DFT results

| Formula | Symmetry | Functional | Result |
|---|---|---|---|
| Fe1 Ga1 Ir1 Ru1 | F-43m, #216 | r2SCAN meta-GGA | unscreened plasma energy of free electrons 4.96 eV; lowest plasmon 20.27 eV; sunlight absorbed by an opaque piece 45 %; daylight through a 10 nm film 15 %; mean interband ε2 from 800 to 2500 nm 14 |
| In1 Nb4 S8 | P63/mmc, #194 | r2SCAN meta-GGA | unscreened plasma energy of free electrons 2.06 eV; least unscreened plasma energy over polarisations 1.95 eV; lowest plasmon 20.45 eV; sunlight absorbed by an opaque piece 68 %; daylight through a 10 nm film 45 %; width of hyperbolic range 0.00 eV |
| La1 Pt1 Zr1 | P4/nmm, #129 | r2SCAN meta-GGA | unscreened plasma energy of free electrons 4.20 eV; least unscreened plasma energy over polarisations 4.11 eV; lowest plasmon 11.12 eV; sunlight absorbed by an opaque piece 46 %; daylight through a 10 nm film 26 %; width of hyperbolic range 0.00 eV |
| Al4 Ba1 Pd1 | Cmcm, #63 | r2SCAN meta-GGA | unscreened plasma energy of free electrons 4.39 eV; least unscreened plasma energy over polarisations 3.04 eV; lowest plasmon 12.35 eV; plasmonic quality −ε1/ε2 at 633 nm 0.35; sunlight absorbed by an opaque piece 33 %; daylight through a 10 nm film 21 % |
| Au2 Ba2 Pd1 Sr2 | C2/m, #12 | r2SCAN meta-GGA | unscreened plasma energy of free electrons 2.56 eV; least unscreened plasma energy over polarisations 2.27 eV; lowest plasmon 7.94 eV; plasmonic quality −ε1/ε2 at 633 nm 0.42; sunlight absorbed by an opaque piece 47 %; daylight through a 10 nm film 52 % |
| C1 Cr1 Ti1 | P-62m, #189 | r2SCAN meta-GGA | unscreened plasma energy of free electrons 2.08 eV; least unscreened plasma energy over polarisations 2.01 eV; lowest plasmon 12.87 eV; sunlight absorbed by an opaque piece 45 %; daylight through a 10 nm film 15 %; width of hyperbolic range 0.00 eV |
| La2RhCu3Sb4 | P-4m2 | r2SCAN meta-GGA | unscreened plasma energy of free electrons 3.92 eV; least unscreened plasma energy over polarisations 2.63 eV; lowest plasmon 14.20 eV; plasmonic quality −ε1/ε2 at 633 nm 0.11; sunlight absorbed by an opaque piece 43 %; daylight through a 10 nm film 28 % |
| Sc5ZrRu6 | Immm | r2SCAN meta-GGA | unscreened plasma energy of free electrons 6.09 eV; least unscreened plasma energy over polarisations 5.69 eV; lowest plasmon 11.32 eV; sunlight absorbed by an opaque piece 41 %; daylight through a 10 nm film 30 %; width of hyperbolic range 0.00 eV |